First-principles data

With vdW-DF-cx, we obtain for the (1 1 0) TiPd$_{4}$ surface in No. 87 (t$_{film}$ = 13.1 Å) (remark: doubtful: it includes the strain energy of another functional's geometry) a surface energy per unit area of 2.2 J m⁻². With HSE, we obtain for $\mathrm{Re_{Nb}}$ in monoclinic wolframite ScNbO$_{4}$ (doped with 12.5% rhenium) a lattice parameter a of 4.798 Å, a lattice constant b of 5.666 Å, a lattice constant c of 5.100 Å, a mean distance between the dopant and its 6 nearest neighbours of 1.965 Å and a ΔV$_{atom}$/V$_{atom}$ of -0.053 %. With HSE, we obtain for the (1 1 0) Zr$_{5}$Rh$_{4}$Cu surface in No. 123 (t$_{film}$ = 9.3 Å) a work function Φ of 3.8 eV. Calculations on CrGa$_{2}$Sb$_{2}$ in No. 72 with GGA-PBEsol yield an atomic volume of 20 Å3/atom.